DFT results

1. (100) surface of LiF, reaction Li* + F* + SiI4(g) → Li vacancy + LiI(g) + SiFI3(g) at a top Li atom (originally bonded to 5 F), cell area 1.18 nm²: rev-vdW-DF2//r2SCAN+rVV10 (remark: r2SCAN+rVV10 missed its lab check on which materials etch) overall reaction energy per atom removed 2.93 eV
2. Nb–O bond cleavage in NbO(OH)2-ONbO(OH)2 (a cluster model of Nb2O5) by HF2⁻ in aqueous solution, explicit solvation by 3 further H2O, 1 mol dm⁻³ etchant, mechanism in which the metal first coordinates the new ligand: r2SCAN-D4/SMD//B3LYP-D4 (remark: this method missed its lab check; the metal has fewer neighbors than in many solids, so may react far more easily than its film; the metal may hold too few waters; ωB97M-V's barriers on metals are below measured ones; forms with a further bridge, which can be much lower, were left out) Gibbs energy of activation at 25 °C taken as the largest increase from the reactants or any preceding minimum 41.4 kJ/mol, log10 of the Eyring rate constant per bond (s⁻¹) at 25 °C and 1 M etchant 5.5
3. amorphous In-Ga-Zn-O (In:Ga:Zn = 1:3:6), Zn atom (neighbours O at 1.88, 1.97 and 1.99 Å; nearest metal Zn at 2.84 Å; 2.11 Å from the defect) at an O vacancy (charge +1; the missing O was bonded to 4 Zn; nearest metals Zn at 1.8 Å, Zn at 2.1 Å, Zn at 2.7 Å, Zn at 2.8 Å and Ga at 3.5 Å): r2SCAN meta-GGA (remark: a learned potential made the glass; this form is never the stable one in HSE06) site-projected s spin magnetisation (PAW sphere) 0.047 electrons, atomic p spin population (PAW sphere) 0.050 electrons, nd↑ − nd↓ in the atom's PAW sphere 0.008 electrons
4. amorphous Si4O5N2, one He atom, at one cell's bottleneck, in a ring of 7 Si, 3 N and 4 O atoms, centred 2.21 Å from the nearest atom of the undisturbed glass, closest contact He to O 2.33 Å: r2SCAN+rVV10 (remark: a learned potential made the glass) length of the jump through the saddle point 6.3 Å, maximum net displacement of a glass atom in the jump over the barrier 0.0 Å, diffusion barrier of that individual hop from its less stable site, with coarser settings 0.16 eV, ΔE‡ for that one hop from the deeper to the shallower site (coarser settings) 0.22 eV
5. otherwise bare Ge(001)-(2×1), reaction Cl* + H* → HCl(g) (recombinative desorption) at neighbouring atoms of two dimers in one row (Ge-Cl and Ge-H), surface supercell of 2.56 nm²: r2SCAN+rVV10 zero-point energy difference between transition state and initial state -0.07 eV, zero-point vibrational energy (ZPVE) correction to the reaction energy for forming the separated products -0.06 eV
6. interstitial cobalt within the layer of free-standing single-layer 2H-WS2: HSE06 hybrid DFT (remark: the same atoms are lower as another defect; such sites, shapes and spins missed their lab check) total magnetic moment (spin only) in charge state 0 3 μB, d(Co–S) to the nearest neighbour at q = 0 2.08 Å, q_Bader(Co), charge state 0 0.59 e
7. reaction ZnHCl(g) + e⁻ → ZnH⁺(g) + Cl⁻(g) + e⁻: B2GP-PLYP-D3(BJ)//ωB97X-D3(BJ) (remark: not checked against measurements) thermochemical threshold Eth(0 K) 8.93 eV
8. CaNiGe (P4/nmm), r2SCAN structure: r2SCAN + Boltzmann transport with a constant mean free path (remark: this method missed its lab check; so anisotropic that a polycrystal's value can lie far from the mean) normal Hall coefficient at 295 K (low field along a, negative for n-type conduction) 1.44 ×10⁻¹⁰ m³/C, low-field ordinary Hall coefficient RH at 295 K for B ∥ c 1.49 ×10⁻¹⁰ m³/C, ordinary ⟨RH⟩ (295 K, B → 0, orientation average) 1.46 ×10⁻¹⁰ m³/C
9. reaction of [SiO2(OH)2]²⁻ with HF in water to give [SiO2F(OH)]²⁻ and H2O: ωB97M-V/SMD//B3LYP-D4 with 12 explicit outer waters (remark: not checked against measurements, and ωB97M-V/SMD's mean absolute error on binding constants is 1.8 log units) log10(Keq) at T = 25 °C 5.2, standard Gibbs energy of reaction (ΔrG°) at 25 °C -29.4 kJ/mol
10. 3R-MoS2, Fe interstitial: r2SCAN+rVV10 (remark: a lower state may be missing) Fe site-projected magnetic moment inside the PAW augmentation sphere, defect charge +1 2.70 μB, Fe site-projected magnetic moment inside the PAW augmentation sphere, defect charge 0 1.91 μB, Fe site-projected magnetic moment inside the PAW augmentation sphere, defect charge -1 1.23 μB
11. Ir(111) with a quarter monolayer of O adsorbed at fcc hollows in a (2×2) pattern, C atom (bonded to 2 H and 2 C; 2.5 Å above the adsorbate-free surface's top heavy atom) of intact adsorbed Ru(EtCp)2, adsorbate coverage of 0.98 per nm²: PBEsol ΔSCF on r2SCAN+rVV10 geometries (remark: its lab check passed, but had no case like this; partly dissociated, with a bond stretched by over 18%; the hole is probably overscreened in this small cell) carbon 1s electron binding energy below the Fermi level after calibration against a single experimental peak 284.73 eV
12. bare Ru(0001) slab, HfI4 adsorbed on a full inhibitor layer of ethanol (bound by EtOH → C2H5O* + ½ H2; 5.7 per nm²), A = 1.57 nm², P = 10 Pa: transition-state theory on rev-vdW-DF2//r2SCAN+rVV10 (remark: not checked against measurements; it binds more strongly between the inhibitors; rates may be too high at low temperature; with estimated vibrations) log10 of the equilibrium site occupancy (fraction of sites) by the intact molecule at 250 °C, neglecting reactions -10.2
13. reaction Ir(CH3C(O)CHC(CH2)O)(acac)2* → Ir(acac)2* + CH3C(O)CHC(CH2)O* on Al/Ir-terminated IrAl(110), acac: acetylacetonate: harmonic transition-state theory on RPBE//rev-vdW-DF2 (remark: the barrier may be far too high, as the path may not begin at the reactant's lowest pose; only an estimate, as no saddle converged) 200 °C forward rate constant, log10(k/s⁻¹) 13.0, 300 °C forward rate constant, log10(k/s⁻¹) 13.1, 400 °C forward rate constant, log10(k/s⁻¹) 13.1, log10 of the reverse rate constant in s⁻¹ at 300 °C, per site at unit coverages -0.6
14. rearranged form of bare β-Ga2O3(010), after adsorbing 7.3 HBr per nm², reaction HBr(g) → HBr(surface, split or whole), 1.37 nm² cell: r2SCAN+rVV10 (remark: not checked against measurements; a rebuilt layer, which a real surface needn't reach) avg. reaction energy, zero to current coverage -2.04 eV, interval-averaged reaction energy (coverage from 5.1/nm² to the current coverage) -1.29 eV
15. InGaZnO4 (amorphous, low density, 4.75 g/cm³), O atom (bonded to 2 Ga and 1 Zn at 1.81 to 1.98 Å), no defects, quench #5: LAK on r2SCAN geometries (remark: such values missed their lab check; a learned potential made the glass) C_Q(¹⁷O) 4.92 MHz
16. [Ru(C3H4N2)2(H2O)4]3+ in water, octahedral, doublet, ligand bound by 2 ring N, protonated at ring N ×2; ligand, in any protonation state: imidazole: ωB97M-V/SMD//B3LYP-D4 with no outer waters HOMO eigenvalue -9.649 eV, LUMO energy (may be a diffuse state) -1.831 eV, continuum-model energy of solvation -1658.2 kJ/mol, dipole moment relative to the centre of mass 8.58 D
17. glassy In2O3, O atom (bonded to 4 In; 3.85 Å from the defect) at interstitial H (charge +1; as a hydroxyl; nearest metals In at 2.9 Å, In at 2.9 Å, In at 2.9 Å, In at 3.1 Å and In at 3.1 Å): r2SCAN meta-GGA (remark: such values missed their lab check; a learned potential made the glass) C_Q(¹⁷O) 2.11 MHz, asymmetry parameter of the nuclear quadrupole interaction 0.33
18. amorphous In-Ga-Zn-O (In:Ga:Zn = 2:2:1), O atom (bonded to 2 In and 1 Ga; 3.73 Å from the defect) at interstitial H (charge +1; as a hydroxyl; nearest metals Ga at 2.4 Å, In at 2.6 Å, In at 2.7 Å, In at 3.0 Å and Ga at 3.3 Å): LAK on r2SCAN geometries (remark: such values missed their lab check; a learned potential made the glass; includes a lasting rearrangement of the glass) C_Q(¹⁷O) 4.28 MHz
19. stepped Si(001)-(2×1) with rebonded SB steps, H-terminated except at the reaction site, reaction SiH3CH3(g) → SiH2CH3* + H* (dissociative adsorption) at the two atoms of the upper terrace's last dimer (bare Si and bare Si), surface supercell of 4.73 nm²: transition-state theory on HSE06-D3(BJ)//r2SCAN+rVV10 (remark: r2SCAN+rVV10 missed its lab check on barriers) common logarithm of the barrier-crossing frequency per free site, in s⁻¹, from the gas at 1 Torr and 400 °C 3.1, common logarithm of the barrier-crossing frequency per free site, in s⁻¹, from the gas at 1 Torr and 600 °C 2.8, common logarithm of the barrier-crossing frequency per free site, in s⁻¹, from the gas at 1 Torr and 800 °C 2.7, common logarithm of the barrier-crossing frequency per free site, in s⁻¹, from the gas at 1 Torr and 1000 °C 2.6, base-10 logarithm of the rate constant (s⁻¹) at 400 °C, with the adsorbed state as the initial state 10.8, base-10 logarithm of the rate constant (s⁻¹) at 600 °C, with the adsorbed state as the initial state 11.1
20. amorphous In-Ga-Zn-O (In:Ga:Zn = 2:1:2), O atom (bonded to 2 In and 2 Zn; 3.47 Å from the defect) at an O vacancy holding two H (charge 0; as two H on metals; the missing O was bonded to 3 In and 1 Ga; nearest metals Ga at 1.9 Å, In at 2.3 Å, In at 2.6 Å, In at 2.6 Å and Ga at 3.3 Å): LAK on r2SCAN geometries (remark: such values missed their lab check; a learned potential made the glass) C_Q(¹⁷O) -2.17 MHz
21. V_O + N near the interface of a-SiO2 on a-InGaZnO4, 3.3 angstroms inside the InGaZnO4 (amorphous) from interface 1: TASK (remark: one site in one model; a metastable level in HSE06; the glass itself may hold the carrier; the passivant doesn't stay bonded at the defect; includes a wider rearrangement of the stack; an unsure charge correction; its depth differs with its charge; the same calculation in HSE06 missed its lab check) (+4/+3) charge transition level above the VBM of amorphous InGaZnO4 1.76 eV
22. methyl-functionalized amorphous SiO2 (model of SiOCH) with 2.8 Si-CH3/nm² and 1.4 OH/nm², HfCl4 adsorbed on a full inhibitor layer of bis(dimethylamino)dimethylsilane (bound by SiMe2(NMe2)2 + H* → SiC4H12N* + C2H7N; 0.7 per nm²), supercell area of 1.45 nm²: r2SCAN+rVV10 (remark: one patch of a glass that a learned potential made; the slab may have a lower form) shortest distance from the molecule's Hf to the surface's H 3.30 Å, z-position of the precursor Hf relative to the top heavy atom of the undisturbed layer -0.8 Å, net charge of the adsorbed molecule by Bader charge analysis 0.01 e
23. interstitial O in amorphous Ga-Zn oxide (Ga:Zn = 1:5), at a site where it rests at charge 0 as a peroxide ion, with O bonded to Ga at 1.94 Å, Zn at 2.05 Å, Zn at 2.23 Å, and O bonded to Zn at 1.97 Å, Zn at 2.14 Å, Fermi level at the conduction band minimum, against ½O2: HSE06 hybrid DFT (remark: a learned potential made the glass; not checked against measurements, and a related check on crystals missed; one site in one model) ΔEf (charge 0) 0.93 eV, ΔEf (charge -2) -1.33 eV
24. hydroxylated monoclinic ZrO2 (-111) surface with a bridging OH density of 4.5 nm⁻², reaction [C4H9S]* + HfCl4 → Cl* + [C4H9S]HfCl3 at a full inhibitor layer of butanethiol (bound by BuSH + OH* → C4H9S* + H2O; 3.0 per nm²), less one molecule per cell,, supercell area of 1.33 nm²: rev-vdW-DF2//r2SCAN+rVV10 (remark: not checked against measurements; from a constrained structure, not a true saddle; the products lie above the transition state; the top may be a constrained point on the way into the layer) transition-state energy relative to the separated reactants -0.79 eV